Computed values

HSE06 run on intermetallic Fe5Co3Pd2 (P4/mmm), (101) facet, 8.1 Å film (remark: doubtful: it includes the strain energy of another functional's geometry) finished: surface energy = 2.17 J/m2
SCAN+rVV10 run on W2Co (I4/mcm), (101) surface, 9.2 Å film (remark: doubtful: it includes the strain energy of another functional's geometry) finished: surface energy = 3.92 J/m2
SevenNet-l3i5 (machine-learned potential) run on intermetallic ZrCu3 (P63/mmc), (0001) facet, 6.3 Å film finished: surface energy = 1.38 J/m2
r2SCAN run on silver thallium chromium chloride (AgTl2CrCl6) (C2/m), (010) facet, 13.8 Å film (remark: doubtful: it includes the strain energy of another functional's geometry) finished: surface energy = 0.24 J/m2